Relaxed structures from a DFT study of interstitial O near the interface of Si2N2O on Si(001)

They can include metastable forms and reference structures, such as a clean host or a free molecule. Learned potentials proposed many of the starting structures, and made any amorphous part.

A periodic cell (H16N100O51Si322, charge -1, net moment 1 μB), relaxed in HSE06:
489
Lattice="11.5491 11.5491 0 -11.5491 11.5491 0 -0.0578 0.2343 28.0609" pbc="T T T"
O 7.404 7.596 0.045
O -4.218 7.495 0.091
N -0.235 11.795 0.185
N 11.298 11.757 0.162
N -8.119 14.762 0.349
N 3.478 14.873 0.381
Si -2.05 3.916 0.727
Si -5.023 11.484 0.668
Si 6.529 11.458 0.676
Si -6.505 15.123 0.838
Si -2.594 15.629 0.809
Si 5.963 7.544 0.853
Si -5.676 7.626 0.864
Si 1.391 7.737 0.923
Si -10.197 11.843 0.886
Si 1.367 11.872 0.912
Si 5.077 15.224 0.945
Si 1.363 19.292 0.915
Si -1.051 7.812 1.021
Si 9.682 11.647 0.982
Si -1.871 11.702 0.987
Si -1.056 19.369 1.044
Si 2.054 3.972 1.132
Si 2.043 15.561 1.146
O -4.226 16.001 1.399
Si -9.65 9.786 2.042
Si 1.902 9.793 2.048
Si -5.43 17.037 2.013
Si -1.885 5.866 2.1
Si -5.588 9.64 2.102
Si 5.967 9.586 2.099
Si -5.765 13.323 2.139
Si 5.801 13.333 2.123
Si -1.787 9.706 2.246
Si -2.084 13.698 2.197
Si 5.607 17.246 2.193
Si -1.856 17.456 2.167
Si -2.031 2.063 2.251
Si -1.787 21.241 2.273
Si 1.657 2.048 2.411
Si 2.027 5.945 2.35
Si 1.655 13.632 2.426
Si 1.951 17.521 2.375
Si 3.914 9.731 3.375
Si -7.648 9.75 3.383
Si -3.879 5.818 3.452
Si 4.046 5.83 3.544
Si -7.759 13.429 3.493
Si 3.794 13.447 3.494
Si 0 5.77 3.588
Si -3.756 9.632 3.569
Si 7.789 9.632 3.587
Si 0.095 9.755 3.617
Si 7.619 13.549 3.595
Si -3.932 13.562 3.596
Si -0.016 17.346 3.639
Si -3.758 17.51 3.632
Si 0.103 21.299 3.629
Si -0.197 2.032 3.747
Si -0.241 13.621 3.706
Si 3.853 17.469 3.697
Si 3.944 7.811 4.836
Si -7.671 15.415 4.839
Si -3.865 3.945 4.902
Si -3.848 7.713 4.909
Si 0.013 7.761 4.904
Si -7.667 7.89 4.92
Si -7.72 11.574 4.9
Si -3.855 11.601 4.912
Si 3.835 11.572 4.886
Si 7.702 11.596 4.915
Si 3.844 15.418 4.871
Si -3.848 15.518 4.919
Si 0.014 19.329 4.947
Si -0.029 0.075 5.025
Si -0.045 3.945 5.042
Si 7.733 7.804 5.045
Si -0.046 11.652 4.988
Si -0.058 15.494 5.056
Si 1.965 3.896 6.247
Si 1.979 7.752 6.219
Si -1.985 3.941 6.33
Si -1.921 7.748 6.287
Si -5.762 7.805 6.3
Si 5.77 7.819 6.329
Si -9.617 11.617 6.309
Si -5.787 11.608 6.263
Si -1.966 11.602 6.328
Si 1.922 11.621 6.278
Si 5.761 11.613 6.26
Si 9.585 11.599 6.342
Si 1.941 15.434 6.274
Si -5.782 15.484 6.253
Si 5.755 15.486 6.251
Si 1.949 19.343 6.291
Si -1.985 15.485 6.356
Si -1.886 19.34 6.367
Si 1.957 5.821 7.596
Si 5.745 5.841 7.641
Si 1.923 9.68 7.615
Si -9.603 13.554 7.644
Si -5.773 13.56 7.614
Si 5.773 13.56 7.612
Si 1.95 17.371 7.614
Si 5.746 17.392 7.637
Si -1.951 2.002 7.665
Si -1.949 5.843 7.684
Si -9.633 9.703 7.676
Si -5.774 9.723 7.669
Si -1.956 9.677 7.672
Si 5.758 9.738 7.682
Si 9.609 9.707 7.731
Si -1.949 13.542 7.675
Si 1.938 13.537 7.652
Si -1.945 17.394 7.706
Si 0.002 2.008 8.99
Si -3.887 5.834 9.024
Si 0.027 5.8 8.97
Si 3.832 5.82 9.012
Si -7.702 9.72 9.03
Si -3.873 9.72 9.049
Si 0.004 9.679 8.994
Si 3.825 9.727 9.021
Si -0.001 13.544 8.999
Si -7.686 13.575 8.996
Si -3.877 13.553 9.016
Si 3.859 13.573 8.995
Si 7.672 13.558 9.012
Si 0.026 17.348 8.992
Si -3.89 17.384 9.033
Si 3.833 17.368 9.014
Si 7.665 9.726 9.063
Si 0.008 21.257 9.052
Si 0.017 7.721 10.311
Si 3.829 7.76 10.326
Si 0.017 19.272 10.329
Si 3.834 19.305 10.334
Si 0.007 3.903 10.393
Si -3.893 7.765 10.355
Si 7.652 7.766 10.362
Si 0.002 11.63 10.352
Si -11.543 11.661 10.377
Si -7.697 11.681 10.372
Si -3.875 11.665 10.407
Si 3.841 11.681 10.371
Si 7.67 11.673 10.412
Si 0.007 15.444 10.402
Si -7.724 15.457 10.417
Si -3.878 15.451 10.415
Si 3.826 15.455 10.416
Si 7.672 15.453 10.411
Si -1.922 7.728 11.629
Si -1.927 19.278 11.637
Si -5.818 7.728 11.705
Si 5.723 7.731 11.703
Si 1.924 7.761 11.689
Si -1.918 11.648 11.719
Si -9.618 11.722 11.732
Si 1.919 11.714 11.724
Si 9.627 11.66 11.727
Si 1.928 19.31 11.698
Si -1.925 3.895 11.759
Si 1.903 3.901 11.815
Si -5.806 11.679 11.774
Si 5.735 11.681 11.773
Si -5.807 15.433 11.791
Si -1.927 15.44 11.762
Si 1.904 15.447 11.817
Si 5.743 15.433 11.789
Si -1.913 9.652 12.944
Si -1.914 21.207 12.945
Si -9.634 9.745 12.955
Si -5.845 9.677 12.987
Si 1.912 9.742 12.951
Si 5.701 9.679 12.985
Si -1.964 5.862 13.055
Si 1.927 5.875 13.112
Si -5.799 17.371 13.109
Si -1.967 17.408 13.057
Si 1.928 17.422 13.115
Si 5.754 17.369 13.11
Si -1.885 1.985 13.178
Si -1.883 13.525 13.172
Si 1.893 13.545 13.263
Si -9.65 13.551 13.267
Si -5.821 13.562 13.254
Si 5.725 13.563 13.252
Si -3.872 9.542 14.201
Si 7.675 9.544 14.198
Si -7.769 9.697 14.339
Si 3.777 9.699 14.336
Si 0.007 9.828 14.278
Si 0.008 21.377 14.278
Si -0.049 5.996 14.388
Si -0.05 17.543 14.388
Si -3.866 5.781 14.461
Si 3.855 5.806 14.504
Si -3.808 13.487 14.521
Si 7.737 13.493 14.522
Si -3.87 17.329 14.461
Si 3.858 17.352 14.504
Si -0.026 2.043 14.692
Si -7.751 13.536 14.709
Si 3.794 13.532 14.705
Si -0.029 13.589 14.69
Si -3.886 11.365 15.59
Si 7.659 11.368 15.585
Si -3.943 7.752 15.729
Si 3.777 7.808 15.718
Si -0.017 8.003 15.668
Si -3.944 19.302 15.724
Si 3.779 19.352 15.719
Si -0.017 19.549 15.666
Si 0.004 4.196 15.849
Si 0.001 15.74 15.847
Si -3.734 3.895 15.896
Si -7.748 11.438 15.909
Si 3.798 11.438 15.908
Si -0.105 11.493 15.943
Si -3.735 15.441 15.893
Si -0.105 23.043 15.942
Si 3.811 4.008 16.079
Si 3.807 15.552 16.076
Si -1.991 8.228 16.909
Si -5.7 10.684 16.892
Si 5.847 10.686 16.889
Si -1.993 19.778 16.904
Si 1.855 7.87 17.086
Si -5.893 8.171 17.057
Si 5.657 8.173 17.051
Si 1.856 19.409 17.083
Si -2.181 11.12 17.164
Si 9.365 11.123 17.155
Si -5.655 15.213 17.224
Si 5.891 15.217 17.221
Si -1.819 4.431 17.31
Si 1.804 4.646 17.325
Si -9.716 11.099 17.262
Si 1.832 11.104 17.265
Si -1.823 15.98 17.306
Si 1.8 16.188 17.322
N 1.688 6.307 18.027
N 1.907 9.447 17.988
N -2.446 9.593 18.047
N 9.098 9.596 18.037
O -2.265 12.551 18.004
O 9.275 12.553 17.997
N 1.688 17.846 18.025
N 1.913 20.989 17.979
N 6.076 13.74 18.25
H -1.492 3.359 18.271
N -5.47 13.738 18.256
H -1.502 14.911 18.272
O -6.224 7.252 18.419
O 5.326 7.253 18.411
O 1.506 3.494 18.475
Si -1.777 6.591 18.462
O 1.497 15.039 18.474
Si -1.78 18.139 18.457
N -9.611 12.2 18.609
N 1.937 12.204 18.612
N -5.246 16.233 18.619
N 6.301 16.234 18.619
Si -5.396 12.04 18.723
Si 6.145 12.044 18.719
N -3.285 7.163 19.087
N -3.288 18.717 19.08
Si 1.732 2.203 19.418
Si 5.499 5.972 19.415
Si 1.73 13.754 19.423
Si 5.499 17.518 19.422
Si -3.244 8.855 19.477
Si 8.301 8.862 19.467
Si -2.704 13.003 19.486
Si 8.838 13.006 19.478
Si -4.913 14.803 19.501
Si 6.634 14.802 19.496
N -0.528 7.049 19.643
N -6.693 11.205 19.596
N 4.851 11.21 19.597
N -0.527 18.581 19.638
Si 1.115 6.561 19.68
Si 1.657 9.457 19.694
Si -8.234 11.883 19.717
Si 3.312 11.89 19.722
Si 1.118 18.089 19.683
Si 1.664 20.99 19.683
H -3.646 6.682 19.904
O -4.731 9.389 19.923
O 6.82 9.402 19.932
N -4.058 12.026 19.872
N 7.481 12.035 19.869
N 8.238 14.566 19.949
H -3.651 18.238 19.898
N 4.106 5.131 19.992
O 0.08 9.652 20.036
N -8.179 13.592 19.97
N 3.371 13.599 19.967
N -3.312 14.56 19.957
N 4.112 16.674 20.002
O 0.087 21.188 20.02
N 2.105 7.911 20.344
N 2.11 19.445 20.335
O -1.429 12.719 20.44
O 10.115 12.719 20.43
N -9.022 10.611 20.61
N 2.518 10.628 20.624
Si -0.701 8.4 20.726
Si -6.035 10.007 20.745
Si -7.436 14.961 20.657
Si 4.12 14.957 20.669
Si -0.699 19.939 20.711
N 1.338 5.311 20.771
O -5.283 6.474 20.824
O 6.263 6.479 20.816
Si 5.511 10.022 20.752
O -5.846 14.668 20.837
O 5.711 14.657 20.837
N 1.349 16.842 20.777
N 0.799 2.493 20.921
N -2.319 8.794 20.943
N 0.809 14.031 20.932
N -2.313 20.352 20.923
Si 2.993 5.475 21.234
Si 2.999 17.012 21.245
N -6.821 8.588 21.433
N 4.726 8.597 21.424
Si -0.713 2.07 21.573
Si -4.062 11.885 21.59
Si 7.473 11.897 21.586
Si -0.706 13.617 21.587
Si -3.124 3.266 21.664
Si -3.12 14.807 21.673
O -1.514 3.495 21.765
Si 1.332 3.901 21.779
Si 3.077 8.136 21.811
O -1.512 15.041 21.769
Si 1.349 15.432 21.801
Si 3.077 19.672 21.805
N 3.049 3.881 21.866
N 3.068 15.422 21.889
N -5.53 11.133 21.981
N 6.003 11.159 21.991
H -3.858 4.444 22.104
Si -5.644 7.445 22.107
Si 5.902 7.457 22.094
H -3.86 15.982 22.111
O -0.032 8.187 22.194
O -0.032 19.719 22.175
Si -9.141 10.759 22.286
Si 2.413 10.784 22.302
N -2.848 10.977 22.34
N 8.692 10.985 22.326
N 3.053 6.581 22.508
Si -2.865 9.295 22.487
Si 8.685 9.301 22.461
N -3.516 13.316 22.477
N 8.027 13.327 22.472
N 3.064 18.126 22.51
N -4.384 8.474 22.741
N 7.17 8.476 22.725
O -7.951 11.703 22.736
O 3.593 11.753 22.729
O -10.489 11.417 22.827
O 1.075 11.429 22.877
N -8.974 9.239 22.992
N 2.603 9.261 23.002
N -0.811 1.422 23.189
Si -6.428 11.85 23.221
Si 5.111 11.904 23.229
N -0.806 12.972 23.203
N 0.783 4.269 23.42
Si -2.414 12.269 23.403
Si 9.124 12.276 23.389
N -6.404 13.56 23.377
N 5.122 13.613 23.409
H -5.533 14.068 23.421
N 0.785 15.795 23.416
N -6.171 6.379 23.465
N 5.368 6.407 23.452
H 5.991 14.122 23.467
H -4.778 8.831 23.611
H 6.8 8.803 23.616
Si -0.465 19.605 23.735
Si -0.45 8.083 23.759
Si 0.787 1.077 23.872
O -3.61 6.053 23.874
N -1.812 9.139 23.92
Si 0.793 12.652 23.909
N -9.388 13.675 23.927
O -3.614 17.596 23.868
N -1.038 18.037 23.929
N -1.807 20.69 23.883
Si 3.766 5.962 23.983
N -1.026 6.511 23.963
N 2.146 13.717 24.003
Si 3.767 17.521 23.993
Si -7.712 14.128 24.283
Si 3.805 14.171 24.324
N 3.472 4.297 24.426
Si -0.243 5.105 24.424
Si -0.267 16.623 24.387
N 3.452 15.884 24.481
Si -5.029 5.978 24.623
Si -5.042 17.503 24.589
Si 2.159 20.876 24.648
Si 1.863 3.677 24.654
Si 2.218 9.349 24.667
Si -2.35 5.948 24.839
N -6.155 11.305 24.807
N 5.389 11.379 24.821
Si 1.827 15.298 24.763
Si -2.351 17.483 24.828
N 0.859 19.72 24.843
N 0.887 8.216 24.852
H -9.848 10.656 24.926
N -3.01 11.588 24.904
N 8.517 11.595 24.887
N -1.684 4.362 25.026
H 1.815 10.692 24.978
N -1.692 15.903 25.026
H -6.417 10.376 25.106
H 5.219 10.431 25.123
O -5.095 15.984 25.129
Si 9.192 10.053 25.239
Si -2.341 10.055 25.288
O 6.538 16.041 25.264
N 3.207 6.769 25.405
O -11.023 12.246 25.428
N 3.209 18.362 25.392
O 0.523 12.241 25.452
O -5.123 7.14 25.763
O 6.436 7.063 25.785
O -8.15 9.311 25.768
O 3.48 9.262 25.762
N 0.756 16.968 25.791
N 0.686 5.515 25.86
Si 1.517 6.975 25.874
N -7.484 13.552 25.933
Si 1.512 18.48 25.856
O 8.027 9.206 25.997
N 4.089 13.631 25.989
O -3.473 9.202 26.101
Si -6.163 12.482 26.052
Si 5.39 12.542 26.08
N -4.729 13.465 26.083
O -2.654 6.694 26.249
N 6.845 13.513 26.153
O -2.611 18.287 26.213
N 1.588 3.207 26.307
O -1.163 10.509 26.317
N 9.774 13.293 26.334
O -1.173 22.038 26.272
Si 8.239 12.535 26.369
Si -3.307 12.551 26.365
N -1.781 13.325 26.368
N 1.566 14.738 26.405
Si -1.802 3.438 26.453
Si 10.949 12.02 26.536
Si -1.827 15.039 26.515
Si -4.767 15.137 26.497
Si -3.862 7.725 26.599
Si -0.603 12.055 26.564
Si 6.864 15.176 26.622
Si -3.846 19.28 26.551
Si 3.565 7.902 26.669
Si 3.516 19.495 26.66
Si -8.671 13.913 27.107
Si 0.789 4.4 27.243
Si 2.904 13.965 27.177
N -3.3 15.473 27.249
Si 0.677 15.921 27.311
N -3.186 3.888 27.38
N 1.992 7.65 27.394
O -5.961 15.621 27.428
N 1.959 19.172 27.386
O -6.127 11.656 27.464
O 5.437 11.665 27.463
O 5.772 15.762 27.613
N -0.771 3.99 27.693
O -6.87 8.014 27.746
H -1.506 8.152 27.665
H -1.521 19.709 27.692
O 4.716 7.914 27.771
O -9.207 12.497 27.75
O 2.413 12.533 27.827
N -0.902 15.664 27.769
N 8.126 11.83 28.001
N -3.435 11.854 28.001

A periodic cell (H16N100O51Si322, charge -2), relaxed in HSE06:
489
Lattice="11.5491 11.5491 0 -11.5491 11.5491 0 -0.0578 0.2343 28.0609" pbc="T T T"
O -4.219 7.485 0.091
O 7.384 7.584 0.058
N -0.231 11.787 0.184
N 11.3 11.755 0.168
N -8.107 14.773 0.35
N 3.484 14.867 0.386
Si -2.046 3.914 0.733
Si 6.527 11.445 0.685
Si -5.019 11.473 0.674
Si -6.476 15.162 0.842
Si -2.619 15.626 0.809
Si 5.938 7.517 0.877
Si -5.676 7.615 0.869
Si 1.384 7.731 0.93
Si -10.193 11.851 0.894
Si 1.369 11.866 0.916
Si 1.362 19.291 0.914
Si -1.056 7.813 1.024
Si 9.683 11.641 0.989
Si -1.87 11.697 0.987
Si 5.082 15.216 0.953
Si -1.057 19.358 1.05
Si 2.077 3.992 1.135
Si 2.049 15.559 1.148
O -4.193 16.02 1.378
Si -9.65 9.788 2.042
Si -5.508 17.003 2.002
Si -1.889 5.867 2.104
Si -5.587 9.629 2.096
Si 5.961 9.571 2.104
Si 1.899 9.79 2.053
Si -5.753 13.322 2.092
Si 5.801 13.326 2.129
Si -1.791 9.704 2.249
Si -2.084 13.694 2.191
Si 5.609 17.239 2.197
Si -1.845 17.441 2.172
Si -2.028 2.06 2.255
Si -1.791 21.232 2.276
Si 1.666 2.064 2.409
Si 2.031 5.959 2.373
Si 1.655 13.631 2.427
Si 1.958 17.522 2.376
Si 3.907 9.733 3.389
Si -7.645 9.761 3.38
Si -3.88 5.816 3.454
Si 4.083 5.923 3.509
Si -7.739 13.46 3.478
Si 3.793 13.453 3.498
Si -0.002 5.773 3.585
Si -3.76 9.632 3.57
Si 7.783 9.622 3.591
Si 0.091 9.754 3.62
Si 7.621 13.545 3.598
Si -3.941 13.558 3.58
Si -0.009 17.349 3.635
Si -3.788 17.488 3.571
Si 0.101 21.299 3.629
Si -0.19 2.037 3.745
Si -0.244 13.623 3.703
Si 3.856 17.477 3.697
Si 3.876 3.93 4.795
Si -3.866 3.943 4.903
Si -3.853 7.715 4.911
Si 0.006 7.762 4.909
Si 3.899 7.825 4.865
Si -7.671 7.9 4.918
Si -7.718 11.599 4.886
Si -3.859 11.607 4.905
Si 3.829 11.579 4.888
Si 7.701 11.59 4.915
Si 3.842 15.425 4.872
Si -3.85 15.524 4.896
Si 0.01 19.329 4.948
Si -0.029 0.078 5.022
Si -0.045 3.95 5.042
Si 7.714 7.772 5.02
Si -0.049 11.655 4.989
Si -0.059 15.498 5.052
Si 1.978 3.906 6.227
Si 1.96 7.776 6.242
Si -5.791 15.498 6.226
Si -1.985 3.941 6.33
Si -5.767 7.81 6.299
Si -1.927 7.75 6.288
Si 5.757 7.823 6.319
Si -9.613 11.625 6.301
Si -5.79 11.617 6.257
Si -1.972 11.604 6.325
Si 1.917 11.626 6.282
Si 5.758 11.614 6.26
Si 9.585 11.599 6.34
Si 1.937 15.438 6.274
Si -1.994 15.484 6.342
Si 5.753 15.489 6.252
Si 1.945 19.349 6.29
Si -1.905 19.335 6.351
Si 1.951 5.825 7.592
Si 5.741 5.845 7.63
Si 1.906 9.694 7.631
Si -9.603 13.567 7.632
Si -5.778 13.575 7.598
Si 5.77 13.562 7.611
Si 1.946 17.376 7.612
Si 5.743 17.396 7.636
Si -1.952 2.003 7.664
Si -1.952 5.845 7.685
Si -9.634 9.711 7.67
Si -5.778 9.732 7.664
Si -1.961 9.681 7.673
Si 5.757 9.736 7.679
Si 9.603 9.702 7.721
Si -1.952 13.547 7.669
Si 1.934 13.542 7.653
Si -1.951 17.392 7.696
Si 0.004 2.012 8.984
Si -3.89 5.838 9.023
Si 0.025 5.802 8.969
Si 3.829 5.823 9.005
Si -7.705 9.725 9.027
Si -3.879 9.725 9.047
Si -0.007 9.691 9.006
Si 3.822 9.731 9.02
Si -0.007 13.548 8.998
Si -7.688 13.581 8.987
Si -3.884 13.56 9.007
Si 3.856 13.575 8.995
Si 7.67 13.56 9.011
Si -3.895 17.387 9.024
Si 0.019 17.351 8.986
Si 3.83 17.371 9.013
Si 0.004 21.258 9.044
Si 7.663 9.729 9.06
Si 0.013 7.724 10.31
Si 3.826 7.762 10.322
Si 0.014 19.275 10.325
Si 3.832 19.309 10.331
Si 0.004 0.114 10.37
Si 0.004 3.905 10.392
Si -3.896 7.77 10.354
Si 7.65 7.768 10.358
Si -0.006 11.639 10.359
Si -7.699 11.688 10.366
Si -3.88 11.673 10.402
Si 3.839 11.683 10.371
Si 7.669 11.675 10.41
Si 0.003 15.448 10.399
Si -7.726 15.462 10.412
Si -3.881 15.455 10.409
Si 3.823 15.458 10.415
Si 7.67 15.456 10.41
Si -1.926 7.73 11.628
Si -1.929 19.281 11.634
Si -5.821 7.732 11.703
Si 5.722 7.733 11.7
Si 1.922 7.763 11.687
Si -9.62 11.724 11.727
Si -1.926 11.656 11.721
Si 1.916 11.717 11.725
Si 9.626 11.663 11.724
Si 1.925 19.312 11.695
Si -1.928 3.897 11.758
Si 1.901 3.904 11.812
Si -5.81 11.683 11.771
Si 5.734 11.682 11.772
Si -5.81 15.436 11.787
Si -1.932 15.443 11.76
Si 1.901 15.45 11.816
Si 5.74 15.435 11.788
Si -1.917 9.656 12.942
Si -1.915 21.209 12.943
Si -9.636 9.748 12.952
Si -5.848 9.681 12.985
Si 1.91 9.744 12.951
Si 5.7 9.68 12.984
Si -1.966 5.864 13.054
Si 1.925 5.877 13.11
Si -5.802 17.373 13.107
Si -1.969 17.411 13.055
Si 1.926 17.424 13.114
Si 5.751 17.371 13.109
Si -1.887 1.987 13.177
Si -1.888 13.531 13.174
Si 1.891 13.548 13.263
Si -9.652 13.553 13.264
Si -5.823 13.565 13.252
Si 5.723 13.564 13.252
Si -3.874 9.545 14.2
Si 7.674 9.547 14.198
Si -7.771 9.699 14.337
Si 3.776 9.699 14.335
Si 0.005 9.829 14.277
Si 0.007 21.379 14.277
Si -0.05 5.997 14.387
Si -0.053 17.544 14.387
Si -3.869 5.782 14.46
Si 3.854 5.807 14.503
Si -3.812 13.491 14.522
Si 7.736 13.493 14.522
Si -3.872 17.331 14.459
Si 3.856 17.354 14.504
Si -0.027 2.043 14.69
Si -7.754 13.537 14.707
Si 3.792 13.534 14.705
Si -0.031 13.591 14.69
Si -3.888 11.367 15.59
Si 7.658 11.369 15.587
Si -3.944 7.754 15.727
Si 3.776 7.808 15.719
Si -0.018 8.004 15.667
Si -3.944 19.303 15.724
Si 3.778 19.354 15.719
Si -0.019 19.551 15.665
Si 0.004 4.196 15.848
Si 0 15.742 15.847
Si -3.735 3.896 15.895
Si -7.75 11.44 15.909
Si 3.797 11.438 15.909
Si -0.106 11.494 15.943
Si -3.737 15.444 15.894
Si -0.106 23.044 15.942
Si 3.809 4.008 16.079
Si 3.808 15.554 16.077
Si -1.992 8.23 16.908
Si -5.702 10.686 16.893
Si 5.846 10.686 16.891
Si -1.993 19.778 16.906
Si 1.854 7.869 17.087
Si -5.893 8.172 17.056
Si 5.655 8.173 17.052
Si 1.854 19.41 17.082
Si -2.182 11.122 17.163
Si 9.364 11.123 17.157
Si -5.656 15.214 17.226
Si 5.893 15.216 17.222
Si -1.82 4.432 17.308
Si 1.803 4.644 17.325
Si -9.717 11.1 17.264
Si 1.832 11.102 17.266
Si -1.824 15.982 17.306
Si 1.8 16.188 17.321
N 1.688 6.305 18.028
N 1.907 9.445 17.989
N -2.446 9.594 18.046
N 9.097 9.597 18.04
O -2.266 12.552 18.004
O 9.277 12.551 18.001
N 1.687 17.847 18.024
N 1.911 20.989 17.979
H -1.496 3.361 18.271
N -5.47 13.738 18.257
N 6.08 13.739 18.251
H -1.504 14.912 18.271
O -6.222 7.25 18.416
O 5.326 7.252 18.412
O 1.505 3.492 18.476
Si -1.777 6.591 18.459
O 1.498 15.037 18.471
Si -1.781 18.139 18.459
N -9.612 12.2 18.612
N 1.937 12.202 18.612
N -5.246 16.233 18.622
N 6.305 16.232 18.619
Si -5.397 12.041 18.726
Si 6.146 12.042 18.723
N -3.284 7.163 19.084
N -3.288 18.717 19.082
Si 1.731 2.203 19.421
Si 5.498 5.971 19.418
Si 1.73 13.753 19.422
Si 5.501 17.517 19.42
Si -3.243 8.855 19.476
Si 8.301 8.861 19.471
Si -2.704 13.003 19.487
Si 8.84 13.003 19.483
Si -4.913 14.803 19.503
Si 6.638 14.801 19.497
N -0.528 7.045 19.641
N -6.694 11.205 19.599
N 4.852 11.208 19.6
N -0.527 18.579 19.64
Si 1.116 6.557 19.682
Si 1.658 9.454 19.696
Si -8.235 11.882 19.72
Si 3.312 11.888 19.723
Si 1.118 18.089 19.683
Si 1.662 20.989 19.684
H -3.645 6.683 19.902
O -4.73 9.388 19.923
O 6.819 9.401 19.935
N -4.058 12.026 19.873
N 7.483 12.033 19.873
H -3.652 18.238 19.9
N 4.106 5.13 19.995
O 0.081 9.648 20.037
N -8.179 13.592 19.97
N 3.373 13.598 19.965
N -3.312 14.56 19.959
N 8.241 14.563 19.953
N 4.114 16.672 19.998
O 0.085 21.186 20.022
N 2.106 7.908 20.344
N 2.11 19.445 20.336
O -1.427 12.719 20.438
O 10.116 12.716 20.434
N -9.025 10.609 20.61
N 2.518 10.627 20.624
Si -0.701 8.395 20.726
Si -6.033 10.007 20.747
Si -7.435 14.959 20.662
Si 4.123 14.954 20.667
Si -0.7 19.937 20.715
N 1.338 5.309 20.774
O -5.281 6.473 20.822
O 6.263 6.479 20.818
Si 5.511 10.02 20.757
O -5.845 14.666 20.838
O 5.713 14.656 20.837
N 1.352 16.84 20.774
N 0.799 2.491 20.924
N -2.319 8.791 20.941
N 0.811 14.03 20.929
N -2.314 20.35 20.927
Si 2.993 5.473 21.238
Si 3.001 17.011 21.242
N -6.818 8.586 21.432
N 4.726 8.595 21.428
Si -0.712 2.066 21.58
Si -4.06 11.882 21.591
Si 7.475 11.894 21.591
Si -0.704 13.616 21.587
Si -3.123 3.262 21.669
Si -3.119 14.804 21.676
O -1.513 3.491 21.769
Si 1.333 3.898 21.786
Si 3.077 8.133 21.814
O -1.511 15.039 21.767
Si 1.352 15.428 21.8
Si 3.079 19.672 21.805
N 3.05 3.878 21.868
N 3.071 15.421 21.886
N -5.527 11.132 21.982
N 6.004 11.158 21.994
H -3.858 4.439 22.108
Si -5.641 7.443 22.107
Si 5.902 7.453 22.1
H -3.857 15.98 22.114
O -0.034 8.177 22.192
O -0.033 19.718 22.179
Si -9.141 10.757 22.288
Si 2.413 10.783 22.304
N -2.842 10.975 22.336
N 8.693 10.982 22.33
N 3.055 6.579 22.512
Si -2.862 9.293 22.486
Si 8.684 9.298 22.468
N -3.512 13.312 22.478
N 8.029 13.323 22.477
N 3.069 18.124 22.507
N -4.379 8.469 22.741
N 7.17 8.474 22.728
O -7.948 11.706 22.722
O 3.595 11.75 22.729
O -10.487 11.415 22.83
O 1.077 11.435 22.875
N -8.969 9.238 22.994
N 2.597 9.259 23
N -0.81 1.417 23.194
Si -6.429 11.85 23.222
Si 5.112 11.904 23.233
N -0.805 12.972 23.203
N 0.785 4.262 23.424
Si -2.411 12.265 23.405
Si 9.125 12.27 23.398
N -6.406 13.56 23.377
N 5.119 13.613 23.408
H -5.533 14.062 23.446
N 0.787 15.793 23.408
N -6.166 6.376 23.463
N 5.37 6.401 23.455
H 5.989 14.119 23.48
H -4.764 8.81 23.621
H 6.81 8.784 23.63
Si -0.465 19.604 23.741
Si -0.451 8.073 23.758
Si 0.789 1.073 23.88
O -3.608 6.043 23.873
N -1.811 9.132 23.916
Si 0.797 12.657 23.912
N -9.388 13.672 23.933
O -3.609 17.602 23.871
N -1.038 18.038 23.937
N -1.808 20.688 23.889
Si 3.768 5.958 23.99
N -1.027 6.502 23.962
N 2.145 13.725 24.002
Si 3.772 17.52 23.991
Si -7.71 14.122 24.295
Si 3.803 14.171 24.328
N 3.473 4.293 24.43
Si -0.241 5.098 24.429
Si -0.268 16.618 24.376
N 3.457 15.885 24.479
Si -5.027 5.974 24.624
Si -5.037 17.491 24.59
Si 1.864 3.674 24.665
Si 2.211 9.343 24.667
Si 2.163 20.873 24.652
Si -2.35 5.938 24.84
N 0.885 8.206 24.849
N -6.162 11.3 24.804
N 5.391 11.378 24.823
Si 1.827 15.313 24.771
Si -2.35 17.479 24.838
N 0.862 19.717 24.843
H -9.843 10.654 24.926
N -3.008 11.577 24.901
N 8.515 11.587 24.894
N -1.682 4.353 25.029
H 1.799 10.684 24.971
N -1.688 15.898 25.02
H -6.418 10.369 25.101
H 5.223 10.429 25.125
O -5.079 15.965 25.108
Si -2.335 10.048 25.287
Si 9.187 10.044 25.251
O 6.538 16.04 25.269
N 3.207 6.77 25.407
O -11.024 12.236 25.432
N 3.215 18.364 25.387
O 0.531 12.24 25.453
O 6.435 7.046 25.79
O -5.12 7.142 25.757
O -8.15 9.309 25.775
O 3.472 9.263 25.759
N 0.783 16.946 25.766
Si 1.519 18.472 25.85
N 0.689 5.508 25.86
Si 1.517 6.97 25.877
N -7.483 13.543 25.939
O 8.025 9.191 26.005
N 4.093 13.627 25.99
O -3.464 9.194 26.101
Si -6.161 12.472 26.058
Si 5.394 12.539 26.085
N -4.724 13.45 26.073
O -2.654 6.684 26.249
N 6.848 13.511 26.153
O -2.615 18.277 26.224
N 1.592 3.203 26.316
O -1.151 10.5 26.307
N 9.776 13.287 26.335
O -1.176 22.032 26.279
Si -3.303 12.542 26.366
Si 8.24 12.53 26.378
N -1.775 13.313 26.357
N 1.581 14.73 26.407
Si -1.797 3.432 26.459
Si 10.95 12.014 26.545
Si -1.818 15.029 26.511
Si -4.762 15.124 26.488
Si -3.859 7.72 26.602
Si -0.597 12.048 26.564
Si 6.868 15.172 26.627
Si -3.856 19.266 26.57
Si 3.561 7.905 26.675
Si 3.517 19.49 26.663
Si -8.658 13.919 27.126
Si 2.911 13.958 27.184
N -3.291 15.457 27.234
Si 0.797 4.399 27.254
Si 0.688 15.909 27.31
N -3.182 3.883 27.383
N 1.986 7.65 27.395
O -5.959 15.608 27.4
N 1.959 19.161 27.383
O -6.118 11.637 27.461
O 5.44 11.664 27.466
O 5.777 15.757 27.62
N -0.768 3.987 27.697
O -6.869 8.002 27.747
H -1.521 8.156 27.67
H -1.522 19.708 27.697
O 4.713 7.931 27.768
O -9.204 12.497 27.755
O 2.419 12.525 27.831
N -0.886 15.654 27.754
N -3.428 11.843 27.998
N 8.125 11.826 28.007
